Relaxed structures from a DFT study of H2Se adsorbed on bare monoclinic HfO2(-111)

They can include metastable forms and reference structures, such as a clean host or a free molecule. Learned potentials proposed many of the starting structures, and made any amorphous part.

A slab (H2Hf36O72Se), relaxed in r2SCAN+rVV10 with the first 36 atoms held:
111
Lattice="11.8704 0 0 -4.9449 11.0328 0 0 0 26" pbc="T T F"
O 7.925 3.174 5
O 2.319 6.852 5
O -3.286 10.529 5
O 10.59 0.415 5.448
O 4.985 4.093 5.448
O -0.62 7.771 5.448
O 4.385 0.5 5.553
O -1.22 4.177 5.553
O 5.045 7.855 5.553
O 8.164 0.628 5.949
Hf 9.442 2.306 5.904
O 2.559 4.306 5.949
Hf 3.837 5.984 5.904
O -3.046 7.983 5.949
Hf -1.768 9.662 5.904
O 1.771 1.988 6.135
O 8.036 5.665 6.135
O 2.431 9.343 6.135
Hf 3.791 2.556 6.16
Hf -1.815 6.234 6.16
Hf 4.451 9.911 6.16
Hf 6.25 0.095 6.445
Hf 0.579 0.316 6.425
Hf 0.645 3.773 6.445
Hf 6.844 3.994 6.425
Hf 6.91 7.45 6.445
Hf 1.239 7.671 6.425
O 5.826 2.099 6.943
O 0.221 5.776 6.943
O 6.486 9.454 6.943
O -0.571 2.208 7.154
O 5.695 5.886 7.154
O 0.089 9.564 7.154
O 8.513 3.061 7.492
O 2.908 6.738 7.492
O -2.697 10.416 7.492
O 3.744 2.901 8.128
O -1.873 6.587 8.135
O 4.397 10.245 8.132
O 6.639 0.177 8.497
O 1.029 3.861 8.497
O 7.307 7.536 8.503
O 0.22 0.258 8.735
O 6.496 3.946 8.739
O 0.892 7.629 8.73
Hf 5.489 2.025 9.032
Hf 6.156 9.37 9.034
Hf -0.144 5.721 9.063
O 4.21 0.437 9.182
O -1.399 4.106 9.181
O 4.874 7.786 9.182
Hf -0.284 2.25 9.266
Hf 5.993 5.929 9.276
Hf 0.362 9.6 9.273
Hf 8.539 3.542 9.503
Hf 2.941 7.199 9.477
Hf -2.681 10.899 9.484
O 9.643 1.669 9.574
O 4.05 5.349 9.58
O -1.564 9.045 9.592
Hf 8.382 0.09 9.732
Hf 2.764 3.757 9.731
Hf -2.797 7.417 9.797
O 1.755 1.848 10.021
O 2.423 9.187 10.05
O 8.03 5.52 10.067
O 7.215 1.91 10.278
O 1.632 5.598 10.262
O -3.985 9.27 10.291
O 4.512 2.87 10.65
O 5.166 10.226 10.649
O -1.098 6.552 10.664
O -0.264 2.747 11.27
O 6.019 6.437 11.28
O 0.427 10.13 11.289
O 8.817 3.546 11.607
O 3.243 7.268 11.604
O -2.387 10.966 11.591
O 2.423 3.688 11.819
O 3.076 11.027 11.829
O -3.151 7.375 11.913
Hf 2.135 9.079 12.214
Hf 1.384 1.816 12.329
Hf 7.6 1.996 12.332
Hf 7.687 5.457 12.344
Hf 1.988 5.689 12.307
Hf -3.624 9.384 12.334
O 0.884 7.499 12.459
O 0.201 0.135 12.585
Hf 4.464 3.236 12.613
O 6.474 3.784 12.608
Hf 5.114 10.588 12.618
O 0.102 5.158 12.824
Hf -1.139 6.913 12.824
Hf -0.627 10.873 12.799
O 5.702 1.444 12.889
Hf -1.201 3.491 12.871
Hf 5.092 7.147 12.882
O 6.349 8.851 12.892
O 9.467 1.592 13.216
O 3.872 5.282 13.192
O -1.771 9.112 13.231
O 3.259 1.691 13.298
O -2.357 5.294 13.307
O 3.901 9.038 13.31
O 0.32 2.606 13.764
O 6.592 6.261 13.773
O 0.935 9.862 13.834
H 0.654 9.126 14.439
Se -0.323 7.167 15.414
H -1.42 8.032 15.855

A slab (H2Hf36O72Se), relaxed in r2SCAN+rVV10 with the first 36 atoms held:
111
Lattice="11.8704 0 0 -4.9449 11.0328 0 0 0 26" pbc="T T F"
O 7.925 3.174 5
O 2.319 6.852 5
O -3.286 10.529 5
O 10.59 0.415 5.448
O 4.985 4.093 5.448
O -0.62 7.771 5.448
O 4.385 0.5 5.553
O -1.22 4.177 5.553
O 5.045 7.855 5.553
O 8.164 0.628 5.949
Hf 9.442 2.306 5.904
O 2.559 4.306 5.949
Hf 3.837 5.984 5.904
O -3.046 7.983 5.949
Hf -1.768 9.662 5.904
O 1.771 1.988 6.135
O 8.036 5.665 6.135
O 2.431 9.343 6.135
Hf 3.791 2.556 6.16
Hf -1.815 6.234 6.16
Hf 4.451 9.911 6.16
Hf 6.25 0.095 6.445
Hf 0.579 0.316 6.425
Hf 0.645 3.773 6.445
Hf 6.844 3.994 6.425
Hf 6.91 7.45 6.445
Hf 1.239 7.671 6.425
O 5.826 2.099 6.943
O 0.221 5.776 6.943
O 6.486 9.454 6.943
O -0.571 2.208 7.154
O 5.695 5.886 7.154
O 0.089 9.564 7.154
O 8.513 3.061 7.492
O 2.908 6.738 7.492
O -2.697 10.416 7.492
O 3.744 2.901 8.128
O -1.873 6.585 8.136
O 4.396 10.244 8.132
O 6.639 0.176 8.497
O 1.029 3.861 8.497
O 7.306 7.536 8.503
O 0.22 0.258 8.735
O 6.497 3.946 8.739
O 0.893 7.629 8.73
Hf 5.489 2.025 9.032
Hf 6.156 9.37 9.034
Hf -0.144 5.721 9.063
O 4.21 0.437 9.184
O -1.398 4.106 9.184
O 4.874 7.786 9.184
Hf -0.284 2.249 9.266
Hf 5.993 5.928 9.276
Hf 0.362 9.6 9.273
Hf 8.539 3.541 9.504
Hf 2.941 7.199 9.477
Hf -2.681 10.899 9.484
O 9.642 1.669 9.572
O 4.05 5.348 9.579
O -1.565 9.045 9.59
Hf 8.382 0.089 9.732
Hf 2.764 3.757 9.73
Hf -2.797 7.417 9.797
O 1.755 1.848 10.02
O 8.03 5.52 10.067
O 2.423 9.186 10.051
O 7.215 1.91 10.278
O 1.632 5.599 10.261
O -3.986 9.269 10.291
O 4.513 2.871 10.649
O 5.166 10.227 10.649
O -1.095 6.557 10.664
O -0.267 2.738 11.271
O 6.018 6.434 11.281
O 0.424 10.124 11.29
O 8.816 3.546 11.609
O 3.241 7.267 11.604
O -2.389 10.966 11.59
O 2.422 3.687 11.818
O 3.074 11.026 11.829
O -3.151 7.374 11.914
Hf 2.134 9.079 12.217
Hf 1.383 1.814 12.33
Hf 7.599 1.995 12.332
Hf 7.686 5.456 12.345
Hf 1.989 5.687 12.306
Hf -3.625 9.383 12.334
O 0.887 7.495 12.477
O 0.2 0.133 12.59
Hf 4.464 3.234 12.613
O 6.473 3.783 12.611
Hf 5.113 10.587 12.619
O 0.098 5.153 12.808
Hf -1.139 6.909 12.824
Hf -0.629 10.871 12.8
O 5.701 1.443 12.886
Hf -1.202 3.489 12.871
Hf 5.091 7.145 12.882
O 6.347 8.848 12.89
O 9.465 1.59 13.217
O 3.872 5.281 13.192
O -1.774 9.113 13.231
O 3.259 1.689 13.298
O -2.358 5.294 13.312
O 3.9 9.037 13.311
O 0.32 2.607 13.764
O 6.592 6.261 13.774
O 0.934 9.865 13.835
H 0.646 9.132 14.442
Se -0.313 7.179 15.41
H -1.485 7.912 15.891

A slab (H2Hf36O72Se), relaxed in r2SCAN+rVV10 with the first 36 atoms held:
111
Lattice="11.8704 0 0 -4.9449 11.0328 0 0 0 26" pbc="T T F"
O 7.925 3.174 5
O 2.319 6.852 5
O -3.286 10.529 5
O 10.59 0.415 5.448
O 4.985 4.093 5.448
O -0.62 7.771 5.448
O 4.385 0.5 5.553
O -1.22 4.177 5.553
O 5.045 7.855 5.553
O 8.164 0.628 5.949
Hf 9.442 2.306 5.904
O 2.559 4.306 5.949
Hf 3.837 5.984 5.904
O -3.046 7.983 5.949
Hf -1.768 9.662 5.904
O 1.771 1.988 6.135
O 8.036 5.665 6.135
O 2.431 9.343 6.135
Hf 3.791 2.556 6.16
Hf -1.815 6.234 6.16
Hf 4.451 9.911 6.16
Hf 6.25 0.095 6.445
Hf 0.579 0.316 6.425
Hf 0.645 3.773 6.445
Hf 6.844 3.994 6.425
Hf 6.91 7.45 6.445
Hf 1.239 7.671 6.425
O 5.826 2.099 6.943
O 0.221 5.776 6.943
O 6.486 9.454 6.943
O -0.571 2.208 7.154
O 5.695 5.886 7.154
O 0.089 9.564 7.154
O 8.513 3.061 7.492
O 2.908 6.738 7.492
O -2.697 10.416 7.492
O 3.74 2.9 8.129
O -1.868 6.583 8.134
O 4.402 10.26 8.122
O 6.633 0.185 8.493
O 1.035 3.861 8.495
O 7.304 7.536 8.498
O 0.226 0.263 8.737
O 6.495 3.947 8.733
O 0.884 7.619 8.732
Hf 5.485 2.025 9.031
Hf -0.123 5.705 9.031
Hf 6.156 9.375 9.034
O 4.209 0.433 9.194
O -1.395 4.109 9.168
O 4.875 7.782 9.169
Hf -0.287 2.244 9.272
Hf 5.982 5.923 9.275
Hf 0.373 9.598 9.271
Hf 8.542 3.548 9.5
Hf 2.937 7.222 9.497
Hf -2.677 10.88 9.505
O 9.655 1.671 9.604
O 4.044 5.351 9.585
O -1.561 9.028 9.588
Hf 8.368 0.078 9.725
Hf 2.77 3.765 9.734
Hf -2.843 7.444 9.759
O 1.768 1.836 10.039
O 2.42 9.196 10.032
O 8.03 5.521 10.055
O 7.224 1.93 10.271
O 1.617 5.601 10.276
O -3.985 9.274 10.29
O 4.518 2.884 10.641
O 5.126 10.186 10.616
O -1.095 6.551 10.65
O -0.218 2.818 11.263
O 6.02 6.442 11.278
O 0.425 10.112 11.271
O 8.851 3.576 11.62
O 3.236 7.254 11.611
O -2.367 10.935 11.643
O 8.034 0.018 11.819
O 2.44 3.689 11.825
O -3.179 7.386 11.854
Hf 1.439 1.784 12.283
Hf 7.621 2.019 12.32
Hf 7.689 5.484 12.35
Hf 2.018 5.689 12.326
Hf 2.083 9.145 12.336
O 0.156 0.165 12.358
Hf -3.585 9.39 12.397
Hf 4.477 3.239 12.608
O 6.496 3.812 12.609
Hf -1.123 6.909 12.616
O 0.894 7.473 12.602
Hf 5.114 10.598 12.567
O 5.716 1.495 12.852
Hf -1.168 3.479 12.863
O 0.126 5.15 12.9
Hf 5.086 7.176 12.868
O 6.362 8.878 12.881
Hf -0.504 10.839 12.863
O 9.485 1.607 13.215
O 3.883 5.293 13.219
O -1.646 8.927 13.175
O 3.283 1.706 13.315
O -2.322 5.362 13.322
O 3.929 9.044 13.312
O 0.329 2.517 13.77
O 6.603 6.3 13.774
O 1.009 9.963 13.77
H 0.81 0.864 14.906
Se -3.757 10.495 15.263
H -2.421 10.903 15.708

A slab (H2Hf36O72Se), relaxed in r2SCAN+rVV10 with the first 36 atoms held:
111
Lattice="11.8704 0 0 -4.9449 11.0328 0 0 0 26" pbc="T T F"
O 7.925 3.174 5
O 2.319 6.852 5
O -3.286 10.529 5
O 10.59 0.415 5.448
O 4.985 4.093 5.448
O -0.62 7.771 5.448
O 4.385 0.5 5.553
O -1.22 4.177 5.553
O 5.045 7.855 5.553
O 8.164 0.628 5.949
Hf 9.442 2.306 5.904
O 2.559 4.306 5.949
Hf 3.837 5.984 5.904
O -3.046 7.983 5.949
Hf -1.768 9.662 5.904
O 1.771 1.988 6.135
O 8.036 5.665 6.135
O 2.431 9.343 6.135
Hf 3.791 2.556 6.16
Hf -1.815 6.234 6.16
Hf 4.451 9.911 6.16
Hf 6.25 0.095 6.445
Hf 0.579 0.316 6.425
Hf 0.645 3.773 6.445
Hf 6.844 3.994 6.425
Hf 6.91 7.45 6.445
Hf 1.239 7.671 6.425
O 5.826 2.099 6.943
O 0.221 5.776 6.943
O 6.486 9.454 6.943
O -0.571 2.208 7.154
O 5.695 5.886 7.154
O 0.089 9.564 7.154
O 8.513 3.061 7.492
O 2.908 6.738 7.492
O -2.697 10.416 7.492
O 3.731 2.903 8.134
O -1.873 6.567 8.122
O 4.397 10.245 8.134
O 6.64 0.178 8.5
O 1.03 3.836 8.498
O 7.293 7.542 8.492
O 0.236 0.269 8.73
O 6.49 3.941 8.731
O 0.886 7.625 8.732
Hf 5.479 2.03 9.03
Hf -0.099 5.698 9.038
Hf 6.139 9.373 9.035
O 4.215 0.431 9.186
O -1.379 4.101 9.233
O 4.869 7.787 9.21
Hf -0.294 2.236 9.278
Hf 5.984 5.926 9.275
Hf 0.381 9.595 9.278
Hf 8.534 3.537 9.486
Hf 2.919 7.193 9.523
Hf -2.663 10.883 9.476
O 9.634 1.668 9.552
O 4.056 5.349 9.584
O -1.566 9.036 9.575
Hf 8.372 0.074 9.746
Hf -2.84 7.434 9.727
Hf 2.762 3.793 9.76
O 8.031 5.513 10.034
O 1.774 1.836 10.065
O 2.431 9.183 10.059
O 1.624 5.593 10.25
O 7.221 1.921 10.282
O -3.986 9.283 10.277
O 4.507 2.879 10.641
O -1.112 6.579 10.601
O 5.2 10.264 10.649
O -0.278 2.595 11.325
O 6.043 6.456 11.271
O 0.417 10.102 11.282
O 8.861 3.558 11.599
O -2.388 10.945 11.605
O 3.207 7.228 11.669
O 8.048 0.003 11.837
O -3.164 7.367 11.826
O 2.405 3.675 11.857
Hf 1.504 1.719 12.237
Hf 7.616 1.991 12.333
Hf 7.666 5.483 12.344
Hf 2.084 9.112 12.343
Hf -3.593 9.365 12.331
Hf 2.02 5.673 12.492
O 0.83 7.471 12.532
Hf 4.495 3.223 12.605
O 6.521 3.785 12.583
O 0.017 5.095 12.619
Hf -1.138 6.888 12.565
Hf 5.145 10.586 12.62
O 0.254 0.15 12.711
Hf -1.266 3.506 12.795
O 6.377 8.851 12.831
O 5.728 1.47 12.883
Hf 5.081 7.152 12.87
Hf -0.499 10.809 12.89
O 4.068 5.216 13.061
O 9.494 1.625 13.238
O -1.731 8.978 13.207
O 3.27 1.668 13.317
O -2.345 5.343 13.319
O 3.954 9.054 13.306
O 6.621 6.3 13.771
O 1.002 9.927 13.777
O 0.39 2.667 13.858
H 0.905 3.295 14.402
Se 2.055 5.56 15.159
H 0.681 5.98 15.477

A slab (H2Hf36O72Se), relaxed in r2SCAN+rVV10 with the first 36 atoms held:
111
Lattice="11.8704 0 0 -4.9449 11.0328 0 0 0 26" pbc="T T F"
O 7.925 3.174 5
O 2.319 6.852 5
O -3.286 10.529 5
O 10.59 0.415 5.448
O 4.985 4.093 5.448
O -0.62 7.771 5.448
O 4.385 0.5 5.553
O -1.22 4.177 5.553
O 5.045 7.855 5.553
O 8.164 0.628 5.949
Hf 9.442 2.306 5.904
O 2.559 4.306 5.949
Hf 3.837 5.984 5.904
O -3.046 7.983 5.949
Hf -1.768 9.662 5.904
O 1.771 1.988 6.135
O 8.036 5.665 6.135
O 2.431 9.343 6.135
Hf 3.791 2.556 6.16
Hf -1.815 6.234 6.16
Hf 4.451 9.911 6.16
Hf 6.25 0.095 6.445
Hf 0.579 0.316 6.425
Hf 0.645 3.773 6.445
Hf 6.844 3.994 6.425
Hf 6.91 7.45 6.445
Hf 1.239 7.671 6.425
O 5.826 2.099 6.943
O 0.221 5.776 6.943
O 6.486 9.454 6.943
O -0.571 2.208 7.154
O 5.695 5.886 7.154
O 0.089 9.564 7.154
O 8.513 3.061 7.492
O 2.908 6.738 7.492
O -2.697 10.416 7.492
O 3.738 2.891 8.134
O -1.873 6.582 8.134
O 4.394 10.246 8.123
O 6.633 0.187 8.492
O 1.035 3.856 8.5
O 7.296 7.515 8.497
O 0.226 0.269 8.734
O 6.501 3.947 8.731
O 0.886 7.618 8.731
Hf 5.479 2.018 9.034
Hf -0.127 5.708 9.031
Hf 6.166 9.377 9.04
O 4.208 0.433 9.208
O -1.39 4.109 9.184
O 4.886 7.779 9.229
Hf -0.279 2.241 9.277
Hf 5.972 5.915 9.277
Hf 0.379 9.604 9.271
Hf 8.546 3.529 9.476
Hf 2.929 7.215 9.486
Hf -2.687 10.87 9.525
O 9.645 1.681 9.577
O 4.029 5.346 9.554
O -1.548 9.028 9.586
Hf 8.371 0.079 9.728
Hf 2.767 3.752 9.745
Hf -2.842 7.471 9.76
O 2.428 9.191 10.033
O 1.77 1.828 10.058
O 8.039 5.516 10.065
O 7.225 1.928 10.276
O 1.615 5.599 10.281
O -3.982 9.269 10.256
O 4.537 2.905 10.649
O -1.098 6.558 10.643
O 5.154 10.254 10.605
O -0.243 2.752 11.279
O 5.989 6.286 11.321
O 0.445 10.14 11.263
O 8.823 3.592 11.605
O 3.253 7.235 11.599
O -2.395 10.906 11.669
O 8.048 0.014 11.827
O 2.443 3.682 11.836
O -3.196 7.356 11.859
Hf 7.767 5.4 12.24
Hf 1.422 1.759 12.339
Hf 7.619 2.013 12.329
Hf 2.008 5.67 12.332
Hf 2.065 9.161 12.341
O 0.175 0.117 12.528
Hf -3.576 9.344 12.5
Hf 4.483 3.233 12.62
Hf -1.112 6.908 12.606
O 0.913 7.468 12.578
O 6.283 8.777 12.635
Hf 5.13 10.569 12.571
O 6.516 3.829 12.698
O 5.718 1.5 12.834
Hf 4.999 7.183 12.797
Hf -1.159 3.458 12.889
O 0.12 5.155 12.886
Hf -0.517 10.837 12.855
O -1.541 8.91 13.073
O 9.481 1.627 13.205
O 3.886 5.302 13.236
O 3.293 1.697 13.306
O -2.335 5.35 13.317
O 3.918 9.021 13.316
O 0.344 2.577 13.773
O 1.015 9.978 13.766
O 6.644 6.327 13.851
H 7.147 6.963 14.405
Se -3.928 9.132 15.159
H -2.546 8.972 15.615

A slab (H2Hf36O72Se), relaxed in r2SCAN+rVV10 with the first 36 atoms held:
111
Lattice="11.8704 0 0 -4.9449 11.0328 0 0 0 26" pbc="T T F"
O 7.925 3.174 5
O 2.319 6.852 5
O -3.286 10.529 5
O 10.59 0.415 5.448
O 4.985 4.093 5.448
O -0.62 7.771 5.448
O 4.385 0.5 5.553
O -1.22 4.177 5.553
O 5.045 7.855 5.553
O 8.164 0.628 5.949
Hf 9.442 2.306 5.904
O 2.559 4.306 5.949
Hf 3.837 5.984 5.904
O -3.046 7.983 5.949
Hf -1.768 9.662 5.904
O 1.771 1.988 6.135
O 8.036 5.665 6.135
O 2.431 9.343 6.135
Hf 3.791 2.556 6.16
Hf -1.815 6.234 6.16
Hf 4.451 9.911 6.16
Hf 6.25 0.095 6.445
Hf 0.579 0.316 6.425
Hf 0.645 3.773 6.445
Hf 6.844 3.994 6.425
Hf 6.91 7.45 6.445
Hf 1.239 7.671 6.425
O 5.826 2.099 6.943
O 0.221 5.776 6.943
O 6.486 9.454 6.943
O -0.571 2.208 7.154
O 5.695 5.886 7.154
O 0.089 9.564 7.154
O 8.513 3.061 7.492
O 2.908 6.738 7.492
O -2.697 10.416 7.492
O 3.741 2.902 8.13
O -1.868 6.583 8.133
O 4.402 10.261 8.122
O 6.633 0.185 8.494
O 1.035 3.862 8.495
O 7.304 7.537 8.498
O 0.226 0.263 8.737
O 6.495 3.947 8.733
O 0.884 7.619 8.733
Hf 5.485 2.025 9.032
Hf -0.123 5.705 9.031
Hf 6.156 9.376 9.035
O 4.209 0.433 9.192
O -1.397 4.11 9.165
O 4.874 7.782 9.166
Hf -0.288 2.244 9.271
Hf 5.982 5.924 9.274
Hf 0.373 9.599 9.272
Hf 8.541 3.548 9.5
Hf 2.937 7.223 9.497
Hf -2.676 10.881 9.505
O 9.655 1.671 9.606
O 4.045 5.351 9.587
O -1.561 9.028 9.588
Hf 8.368 0.077 9.726
Hf 2.771 3.767 9.734
Hf -2.843 7.444 9.76
O 1.769 1.838 10.036
O 2.42 9.196 10.032
O 8.029 5.521 10.055
O 7.224 1.929 10.272
O 1.618 5.6 10.277
O -3.985 9.274 10.291
O 4.516 2.882 10.643
O -1.096 6.55 10.65
O 5.123 10.18 10.618
O -0.216 2.828 11.258
O 6.023 6.45 11.277
O 0.426 10.113 11.272
O 8.849 3.576 11.62
O 3.237 7.255 11.611
O -2.363 10.939 11.64
O 8.036 0.018 11.82
O 2.441 3.688 11.826
O -3.181 7.388 11.853
O 0.157 0.168 12.326
Hf 1.438 1.785 12.273
Hf 7.619 2.019 12.321
Hf 7.689 5.486 12.349
Hf 2.018 5.69 12.327
Hf 2.087 9.145 12.334
Hf -3.586 9.396 12.392
Hf 4.475 3.236 12.611
O 6.493 3.813 12.606
Hf -1.124 6.912 12.615
O 0.895 7.474 12.598
Hf 5.12 10.602 12.568
O 5.713 1.496 12.855
Hf -1.169 3.483 12.859
O 0.127 5.152 12.903
Hf 5.087 7.179 12.868
O 6.371 8.885 12.899
Hf -0.502 10.834 12.869
O 9.486 1.608 13.214
O 3.885 5.295 13.217
O -1.646 8.927 13.167
O 3.275 1.701 13.322
O -2.323 5.364 13.32
O 3.934 9.045 13.312
O 0.324 2.514 13.764
O 6.602 6.301 13.774
O 1.015 9.961 13.769
H 0.765 0.957 14.885
Se -3.501 10.717 15.295
H 7.097 10.041 15.573

A slab (H2Hf36O72Se), relaxed in r2SCAN+rVV10 with the first 36 atoms held:
111
Lattice="11.8704 0 0 -4.9449 11.0328 0 0 0 26" pbc="T T F"
O 7.925 3.174 5
O 2.319 6.852 5
O -3.286 10.529 5
O 10.59 0.415 5.448
O 4.985 4.093 5.448
O -0.62 7.771 5.448
O 4.385 0.5 5.553
O -1.22 4.177 5.553
O 5.045 7.855 5.553
O 8.164 0.628 5.949
Hf 9.442 2.306 5.904
O 2.559 4.306 5.949
Hf 3.837 5.984 5.904
O -3.046 7.983 5.949
Hf -1.768 9.662 5.904
O 1.771 1.988 6.135
O 8.036 5.665 6.135
O 2.431 9.343 6.135
Hf 3.791 2.556 6.16
Hf -1.815 6.234 6.16
Hf 4.451 9.911 6.16
Hf 6.25 0.095 6.445
Hf 0.579 0.316 6.425
Hf 0.645 3.773 6.445
Hf 6.844 3.994 6.425
Hf 6.91 7.45 6.445
Hf 1.239 7.671 6.425
O 5.826 2.099 6.943
O 0.221 5.776 6.943
O 6.486 9.454 6.943
O -0.571 2.208 7.154
O 5.695 5.886 7.154
O 0.089 9.564 7.154
O 8.513 3.061 7.492
O 2.908 6.738 7.492
O -2.697 10.416 7.492
O 3.74 2.9 8.129
O -1.868 6.583 8.134
O 4.401 10.26 8.122
O 6.633 0.185 8.493
O 1.035 3.861 8.495
O 7.303 7.536 8.498
O 0.226 0.263 8.737
O 6.495 3.947 8.733
O 0.884 7.619 8.732
Hf 5.485 2.025 9.031
Hf -0.123 5.705 9.031
Hf 6.156 9.375 9.035
O 4.209 0.432 9.195
O -1.395 4.109 9.169
O 4.875 7.782 9.17
Hf -0.287 2.244 9.272
Hf 5.981 5.923 9.275
Hf 0.373 9.598 9.271
Hf 8.542 3.547 9.5
Hf 2.937 7.222 9.497
Hf -2.677 10.88 9.505
O 9.654 1.671 9.603
O 4.044 5.351 9.585
O -1.561 9.028 9.587
Hf 8.368 0.078 9.725
Hf 2.77 3.765 9.734
Hf -2.843 7.444 9.759
O 1.769 1.836 10.039
O 2.42 9.196 10.033
O 8.03 5.521 10.055
O 7.224 1.929 10.271
O 1.618 5.6 10.276
O -3.986 9.274 10.29
O 4.518 2.884 10.642
O -1.095 6.551 10.65
O 5.127 10.188 10.617
O -0.219 2.815 11.263
O 6.019 6.439 11.278
O 0.424 10.11 11.271
O 8.85 3.576 11.62
O 3.235 7.254 11.611
O -2.368 10.934 11.643
O 8.033 0.017 11.819
O 2.44 3.688 11.825
O -3.179 7.385 11.854
Hf 1.437 1.785 12.285
Hf 7.621 2.018 12.32
Hf 7.689 5.483 12.35
Hf 2.018 5.689 12.327
Hf 2.082 9.144 12.336
O 0.158 0.163 12.366
Hf -3.585 9.389 12.397
Hf 4.477 3.238 12.608
O 6.495 3.811 12.612
Hf -1.123 6.908 12.616
O 0.894 7.472 12.604
Hf 5.114 10.597 12.568
O 5.714 1.494 12.85
Hf -1.169 3.479 12.864
O 0.125 5.15 12.898
Hf 5.086 7.176 12.869
O 6.362 8.877 12.88
Hf -0.505 10.838 12.862
O 9.485 1.607 13.216
O 3.882 5.292 13.22
O -1.646 8.926 13.176
O 3.282 1.705 13.317
O -2.323 5.362 13.322
O 3.929 9.044 13.313
O 0.329 2.519 13.77
O 6.603 6.3 13.774
O 1.008 9.963 13.77
H 0.821 0.844 14.927
Se -3.754 10.473 15.273
H -2.415 10.872 15.716

A slab (H2Hf36O72Se), relaxed in r2SCAN+rVV10 with the first 36 atoms held:
111
Lattice="11.8704 0 0 -4.9449 11.0328 0 0 0 26" pbc="T T F"
O 7.925 3.174 5
O 2.319 6.852 5
O -3.286 10.529 5
O 10.59 0.415 5.448
O 4.985 4.093 5.448
O -0.62 7.771 5.448
O 4.385 0.5 5.553
O -1.22 4.177 5.553
O 5.045 7.855 5.553
O 8.164 0.628 5.949
Hf 9.442 2.306 5.904
O 2.559 4.306 5.949
Hf 3.837 5.984 5.904
O -3.046 7.983 5.949
Hf -1.768 9.662 5.904
O 1.771 1.988 6.135
O 8.036 5.665 6.135
O 2.431 9.343 6.135
Hf 3.791 2.556 6.16
Hf -1.815 6.234 6.16
Hf 4.451 9.911 6.16
Hf 6.25 0.095 6.445
Hf 0.579 0.316 6.425
Hf 0.645 3.773 6.445
Hf 6.844 3.994 6.425
Hf 6.91 7.45 6.445
Hf 1.239 7.671 6.425
O 5.826 2.099 6.943
O 0.221 5.776 6.943
O 6.486 9.454 6.943
O -0.571 2.208 7.154
O 5.695 5.886 7.154
O 0.089 9.564 7.154
O 8.513 3.061 7.492
O 2.908 6.738 7.492
O -2.697 10.416 7.492
O 3.732 2.91 8.135
O -1.867 6.567 8.132
O 4.403 10.257 8.129
O 6.635 0.183 8.497
O 1.041 3.859 8.504
O 7.299 7.532 8.496
O 0.231 0.269 8.739
O 6.498 3.951 8.731
O 0.881 7.613 8.736
Hf -0.108 5.691 9.035
Hf 6.148 9.38 9.031
Hf 5.461 2.043 9.062
O 4.206 0.427 9.179
O -1.392 4.109 9.183
O 4.87 7.792 9.182
Hf -0.272 2.252 9.276
Hf 5.968 5.922 9.273
Hf 0.376 9.605 9.265
Hf 8.546 3.521 9.477
Hf 2.924 7.221 9.485
Hf -2.671 10.897 9.503
O 9.654 1.671 9.58
O 4.042 5.367 9.594
O -1.567 9.024 9.573
Hf 8.368 0.08 9.732
Hf -2.828 7.446 9.73
Hf 2.81 3.739 9.799
O 8.029 5.509 10.049
O 2.416 9.203 10.021
O 1.764 1.843 10.068
O 7.235 1.921 10.264
O 1.621 5.591 10.296
O -3.996 9.264 10.276
O -1.099 6.549 10.649
O 4.505 2.871 10.662
O 5.171 10.226 10.65
O -0.247 2.759 11.28
O 6.035 6.457 11.288
O 0.398 10.104 11.268
O 8.846 3.591 11.605
O 3.219 7.29 11.592
O -2.394 10.897 11.603
O 8.027 0.014 11.82
O -3.187 7.351 11.829
O 2.459 3.697 11.92
Hf 7.742 5.402 12.211
Hf 1.421 1.78 12.347
Hf 7.589 2.014 12.312
Hf 1.985 5.706 12.339
Hf 2.046 9.172 12.33
Hf -3.611 9.351 12.33
O 6.486 3.827 12.461
O 0.208 0.109 12.605
Hf -1.15 6.91 12.617
O 0.863 7.49 12.586
Hf 5.124 10.595 12.612
O 5.705 1.483 12.84
Hf 4.465 3.229 12.829
Hf 4.98 7.201 12.797
Hf -1.174 3.47 12.882
O 0.085 5.173 12.889
O 6.363 8.805 12.889
Hf -0.546 10.84 12.867
O 9.473 1.608 13.196
O 3.846 5.444 13.231
O -1.742 8.948 13.216
O 3.25 1.602 13.305
O -2.363 5.36 13.309
O 3.92 9.05 13.297
O 0.325 2.582 13.772
O 6.555 6.2 13.832
O 0.979 9.963 13.764
H 6.283 5.48 14.453
Se 4.99 3.725 15.432
H 5.759 2.515 15.746
